Calculated properties

HISS predicts that the (001) surface of InSn (Pmmn) (20.1 Å film) has a calculated band gap of 0.0 eV. As measured, bulk InSn (phase not stated) has a band gap of 0 eV (a metal, no gap).
HSE06 predicts that In3Au6BiSb2 (Cm, #8) has an electronic density of states near the Fermi level (within about 0.4 eV) of 0.296 states/eV per atom.
PET-OMat-S (machine-learned potential) predicts that TiTaW2 (Imm2, #44) has a B_0 of 206 GPa.
r2SCAN+SOC predicts that Pb_As in ScPd4As2 (P42/mnm, #136) (1 in 8) has an electronic density of states near the Fermi level (within about 0.4 eV) of 0.547 states/eV per atom.
MS-PBEl predicts that Ba3Ag4Sn2 (1 1 0) (C2/m, #12) (8.9 Å film) has an electron work function of 3.2 eV.
PET-MAD-S 1.6 (machine-learned potential) predicts that a neutral Te-on-Ir antisite in La4IrPdTe2 (P2/m) (32-atom cell, from the pure elements) has a formation energy of -2.0 eV.
HISS gives BeZn2SeTe2 (11-20) (P3m1, #156) (10.2 Å film) an EA of 3.2 eV.
r2SCAN gives neutral V_As (site 3 of 4) in ordered In0.875Ga0.125P0.25As0.75 (Pmm2, #25) (32-atom cell, from the pure elements) a formation energy of 2.8 eV.